First-principles data

Within r2SCAN molecular dynamics, one impact of a neutral 25 eV Xe atom on pristine W(110) (0° off-normal, 0 K slab, initial line of flight 0.87 Å from W in the top layer and 0.84 Å from W at z = 2.1 Å, depth z positive into the slab from the outermost host atom) (remark: one trajectory, not a mean) is found to have a ΔPE at 1.3 fs of -0.05 eV, a ΔPE at 11.6 fs of -0.07 eV, a ΔPE at 22.3 fs of 0.01 eV, a ΔPE at 33 fs of 0.55 eV, a ΔPE at 44.1 fs of 4.32 eV and a ΔPE at 54.8 fs of 13.38 eV.
Within r2SCAN molecular dynamics, one impact of a neutral 25 eV Ar atom on bare monoclinic HfO₂(1̄11) slab (perpendicular incidence, aimed 0.1 Å off the highest Hf atom, path 1.69 Å from O (at the top) and 0.10 Å from Hf (0.9 Å below the top), substrate at 0 K, depths from the host's highest atom, positive downward, negative above) (remark: the total energy wasn't well conserved; one trajectory, not a mean) is found to have a ΔPE at 528 fs of 4.12 eV.